formula & symmetry & system & theory & remark & result \\
\hline
GeSb2S4 & R3m & neutral S vacancy (site 1 of 4), 28-atom cell, from the pure elements & PET-OMAD-S (machine-learned potential) & doubtful: it includes the strain energy of another functional's geometry & defect formation energy 1.71 eV \\
CuSnSb2 & I-42d, no. 122 & neutral copper monovacancy, calculated in a cell of 32 atoms & hybrid DFT (HSE06) & - & density of states within about 0.4 eV of the Fermi energy 0.433 states/eV per atom \\
Cu2InAlS3Se & P1, no. 1 & - & hybrid DFT (HSE06) & - & unit-cell parameter a 5.514 angstrom; cell parameter along the b axis 5.506 angstrom; c 6.714 angstrom; ρ_calc 4.440 g/cm3; average nearest-neighbor distance ⟨dNN⟩ 2.324 angstrom; average bond length from Se to its 4 closest atoms 2.471 angstrom \\
BaMgAu2Zn(100) slab & I-4m2, no. 119 & slab thickness = 8.7 Å & HISS & - & work function Φ 3.33 eV \\